Calculated properties

K$_2$FeC$_4$O$_4$ (space group Fddd, no. 70), substitutional Rh impurity at the Fe site, on 1 of 4 sublattice sites by r2SCAN -> substitution energy 2.56 eV
Co$_2$MoSi$_3$ (space group R3m, no. 160), substitutional Al impurity at the Si site (site 1 of 3), on 1 of 12 sublattice sites by PBEsol -> substitution energy 0.66 eV
Ca$_2$Ni$_3$As$_4$ (space group P4mm, no. 99), substitutional Ge impurity at the As site (5-fold site), on 1 of 16 sublattice sites by r2SCAN -> substitution energy 0.55 eV
Mg$_2$La$_3$Ag (space group P4/mmm, no. 123), substitutional Au impurity at the Ag site, on 1 of 4 sublattice sites by r2SCAN -> substitution energy -1.20 eV
Y$_6$Si$_2$SbTe$_3$ (space group P$\bar{1}$, no. 2), substitutional In impurity at the Si site, on 1 of 6 sublattice sites by PET-OMAD-S (machine-learned potential) -> substitution energy 1.56 eV
Y$_8$Bi$_3$SbTe$_4$ (space group R$\bar{3}$m, no. 166), substitutional S impurity at the Te site (site 1 of 2), on 1 of 8 sublattice sites by LDA (remark: doubtful: it includes the strain energy of another functional's geometry) -> substitution energy -0.93 eV
Hf$_6$CN$_5$ (space group R$\bar{3}$, no. 148), substitutional As impurity at the N site (site 1 of 3), on 1 of 20 sublattice sites by MACE-MPA-0 (machine-learned potential) -> substitution energy 4.70 eV
CoNi7Ge4 (space group Pm), Cu substituting for Ni (site 2 of 7), 1 in 14 by PBEsol -> substitution energy 0.72 eV